| Compound | System | Theory | Remark | Result |
|---|---|---|---|---|
| thermal Mo ALD (Mo(N(CH₃)₂)4 + CH₃OH) on Mo(110) | doses: 10 Pa for 2 s then 100 Pa for 10 s, with 5 s purges | a mean-field microkinetic model on optB88-vdW//rev-vdW-DF2 (worse than guessing on published processes) | this model missed its lab check; the model has no sink for the precursor's carbon, so any that stays limits growth; saturation is unsure, as dense layers rebuild the surface; no growth of Mo, with solid C favoured; that may be false, as this functional puts deposition too far uphill | net Mo growth per cycle (100 °C) 0.00 atoms/nm²; net Mo growth per cycle (300 °C) 0.00 atoms/nm²; net Mo growth per cycle (400 °C) 0.00 atoms/nm² |
| wurtzite Al₀.₇₅Sc₀.₂₅N with Be on 12.5% of the cation sites and compensating vacancies on 4.17% of the N sites | stress-free, Al₃₀Sc₁₂Be₆N₄₆ SQS supercell, one configuration | r2SCAN+rVV10 | - | static permittivity perpendicular to c (at fixed strain) 9.58; static permittivity along c (at fixed strain) 15.23 |